Computed values

PET-OMat-S (machine-learned potential) gives substitutional Sn on the Mg site (Sn$_\text{Mg}$) in Mg$_{3}$N$_{2}$ in #206 (1 in 24) a substitution energy of 3.16 eV. PET-OMat-S (machine-learned potential) predicts that In substituting for Ge (9-fold site) in Y5Ge3 in Fmmm (1 in 12) has a substitution energy of 1.28 eV. WC predicts that the (100) surface of Li4CuNBr2 in Immm (9.1 Å film) has a calculated band gap of 0.00 eV. vdW-DF predicts that MgCdAgCu in F222 has a density of states within about 0.4 eV of the Fermi level of 0.270 states/eV per atom.